Computed values

[PET-MAD-S 1.6 (machine-learned potential)] tetragonal Ca2La4Sn2CN (I4/mmm) (remark: doubtful: the cell and its end members may not have kept one structure): ΔH_mix relative to CaLa2SnN (P4/mmm) and CaLa2SnC (P4/mmm) = -5.167 meV atom⁻¹